PBEsol (partly with r²SCAN force constants) + T-matrix and Boltzmann transport run on 3C-silicon carbide [F4̄3m, #216], In_C, charge state +1, 2 unpaired electrons, free-carrier scattering neglected, defect concentration 1 × 10²⁰ cm⁻³ (remark: the same calculation in r2SCAN missed its lab check on dopants that give free carriers; leaves out scattering by the defect's spin or reorientation; may not be converged in the phonon mesh; rough, as its electronic state depends on the k-points) finished: lattice thermal conductivity at 300 K with defect scattering from the mass difference only = 182 W/(m·K)
HSE06 (partly with r²SCAN force constants) + T-matrix and Boltzmann transport run on germanium, Bᵢ, q = -1, no scattering by free electrons or holes (remark: the same calculation in r2SCAN missed its lab check on dopants that give free carriers; rough, as its electronic state depends on the k-points) finished: lattice thermal conductivity κL (300 K, 1e17 defects/cm³) = 66.3 W/(m·K), phononic thermal conductivity at 300 K with 1 × 10¹⁸ defects per cubic centimeter = 65.0 W/(m·K), κph (T = 300 K, n_def = 1 × 10¹⁹ cm⁻³) = 55.8 W/(m·K), lattice thermal conductivity at 300 K for a defect concentration of 1 × 10²⁰ cm⁻³ = 31.4 W/(m·K), 300 K lattice thermal conductivity at a defect density of 1E21 cm-3 = 11.0 W/(m·K)
PBEsol (partly with r²SCAN force constants) + T-matrix and Boltzmann transport run on rhombohedral indium gallium zinc oxide [R3m, #160], Gd_Ga, ordered structure, neutral defects, concentration 1 × 10²⁰ cm⁻³, directionally averaged (remark: the same calculation in r2SCAN missed its lab check; the real, disordered material conducts heat much less well) finished: κph at 300 K for a 20 nm phonon-boundary scattering length = 4.71 W/(m·K), κph at 300 K for a 100 nm phonon-boundary scattering length = 7.75 W/(m·K), κph at 300 K for a 1000 nm phonon-boundary scattering length = 12.7 W/(m·K)
PBEsol (partly with r²SCAN force constants) + T-matrix and Boltzmann transport run on gallium antimonide, Cu_Ga, N_defect = 1e20 cm^-3, charge state -2, free-carrier scattering omitted (remark: the same calculation in r2SCAN missed its lab check on dopants that give free carriers; the host's gap nearly or wholly closes in this functional) finished: lattice thermal conductivity at 300 K with defect scattering from the mass difference only = 29.8 W/(m·K)